Simulation summary

Task: estimate the DFT-PBEsol result for cadmium tin aluminum oxide (CdSnAl$_4$O$_8$) in No. 216 (remark: doubtful: it includes the strain energy of another functional's geometry).
Answer: ΔE$_f$ -2.37 eV per atom

Task: estimate the r2SCAN+rVV10 result for NbSTe in R3m (remark: doubtful: it includes the strain energy of another functional's geometry).
Answer: ΔE$_f$ -0.86 eV per atom

Task: estimate the rev-vdW-DF2 result for tin hafnium sulfide (SnHfS$_4$) in No. 164.
Answer: ΔE$_f$ -1.10 eV per atom

Task: estimate the DFT-PBE result for Ga$_2$CS in No. 156.
Answer: ΔE$_f$ -0.03 eV per atom

Task: estimate the DFT (LDA) result for Cd4S2SeTe in P4mm.
Answer: ΔE$_f$ -0.43 eV per atom

Task: estimate the DFT-PBE result for scandium gold fluoride (ScAuF$_4$) in No. 166.
Answer: ΔE$_f$ -2.57 eV per atom

Task: estimate the PET-OMAD-S (machine-learned potential) result for NbTi$_3$C$_2$Si$_2$ in No. 25.
Answer: ΔE$_f$ -0.34 eV per atom

Q: What does DFT-r2SCAN give for B1 GeC?
A: The ΔE$_f$ is 1.24 eV per atom.

Q: What does PBE+D3 give for indium gallium aluminum antimonide (InGaAlSb$_3$) in No. 156?
A: The ΔE$_f$ is -0.13 eV per atom.

Q: What does DFT-PBEsol give for magnesium platinum arsenide (Mg$_3$Pt$_3$As$_4$) in No. 215?
A: The ΔE$_f$ is -0.30 eV per atom.

Q: What does MACE-MPA-0 (machine-learned potential) give for Ag4In2SnSb in Pmm2?
A: The ΔE$_f$ is 0.04 eV per atom.

Q: What does rev-vdW-DF2 give for Zr$_3$S$_2$Se$_4$ in No. 164?
A: The ΔE$_f$ is -1.48 eV per atom.

Task: estimate the PBEsol+D3(BJ) result for indium gallium antimonide (In$_2$GaSb$_3$) in No. 156 (remark: doubtful: it includes the strain energy of another functional's geometry).
Answer: ΔE$_f$ 0.03 eV per atom

Task: estimate the DFT-PBEsol result for HfTi3O8 in Immm.
Answer: ΔE$_f$ -3.19 eV per atom

Task: estimate the rev-vdW-DF2 result for SnSSe in No. 156.
Answer: ΔE$_f$ -0.44 eV per atom

Task: estimate the DFT-PBE result for lithium nickel aluminum oxide (Li$_2$NiAlO$_4$) in No. 12 (remark: doubtful: it includes the strain energy of another functional's geometry).
Answer: ΔE$_f$ -2.05 eV per atom